Computed values

- InAlP2 (P-4m2) with Ge on 12.5% of the Al sites (1.4×10²¹ cm⁻³), ordered alloy, periodic array of neutral dopants, at the undoped r2SCAN lattice, no spin-orbit coupling: r²SCAN (remark: not checked against measurements) energy of the conduction valley at 0.21 of the way from Γ to Z relative to the band edge (undoped host) 0.134 eV, change on doping in the energy of the conduction valley at 0.21 of the way from Γ to Z relative to the band edge -0.045 eV, energy of the conduction valley at R relative to the band edge (undoped host) 0.267 eV, change on doping in the energy of the conduction valley at R relative to the band edge 0.014 eV
- Sn-substituted InAlP<sub>2</sub> (P-4m2, 6.25% of Al atoms replaced, dopant density 6.8×10²⁰ cm⁻³), ordered alloy, periodic array of neutral dopants, at the undoped r2SCAN lattice, no spin-orbit coupling: TASK on r²SCAN geometries (remark: not checked against measurements) energy of the conduction valley at 0.21 of the way from Γ to Z relative to the band edge (undoped host) 0.108 eV, change on doping in the energy of the conduction valley at 0.21 of the way from Γ to Z relative to the band edge -0.026 eV, energy of the conduction valley at R relative to the band edge (undoped host) 0.103 eV, change on doping in the energy of the conduction valley at R relative to the band edge 0.023 eV
- InAlP2 (P-4m2) with Be on 12.5% of the In sites (1.4×10²¹ cm⁻³), ordered alloy, periodic array of neutral dopants, at the undoped r2SCAN lattice, no spin-orbit coupling: r²SCAN (remark: not checked against measurements) energy of the conduction valley at 0.21 of the way from Γ to Z relative to the band edge (undoped host) 0.133 eV, change on doping in the energy of the conduction valley at 0.21 of the way from Γ to Z relative to the band edge -0.026 eV, energy of the conduction valley at R relative to the band edge (undoped host) 0.264 eV, change on doping in the energy of the conduction valley at R relative to the band edge -0.014 eV
- Cd-substituted InAlP<sub>2</sub> (P-4m2, 6.25% of Al atoms replaced, dopant density 6.8×10²⁰ cm⁻³), ordered alloy, periodic array of neutral dopants, at the undoped r2SCAN lattice, no spin-orbit coupling: HSE06 on r²SCAN geometries (remark: not checked against measurements) energy of the conduction valley at 0.21 of the way from Γ to Z relative to the band edge (undoped host) 0.135 eV, change on doping in the energy of the conduction valley at 0.21 of the way from Γ to Z relative to the band edge -0.016 eV, energy of the conduction valley at R relative to the band edge (undoped host) 0.323 eV, change on doping in the energy of the conduction valley at R relative to the band edge -0.030 eV